Simulation summary

RPBE//rev-vdW-DF2 predicts that the surface reaction CH2C(ads) + O(ads) → CHC(ads) + OH(ads) on W(110) (remark: not checked against measurements) has a surface reaction energy ΔE, each adsorbate in its own cell of 0.20 eV.
r2SCAN+rVV10 predicts that the reaction O-H* + Ru(EtCp)2 → O-Ru(EtCp)* + EtCpH (Ru(EtCp)2 = bis(ethylcyclopentadienyl)ruthenium) at a full inhibitor layer of acetylacetone (enol) (bound by Hacac + OH* → C5H7O2* + H2O; 2.8 per nm²) on wurtzite-type CoO(0001) surface with a bridging OH coverage of 5.7 nm⁻² (model of the native oxide of Co) (1.40 nm² cell) (remark: not checked against measurements; other bonds change too) has a reaction energy with the products still adsorbed, referenced to the separated reactants of 3.01 eV and a ΔEr for non-interacting reactants going to non-interacting products of 2.81 eV.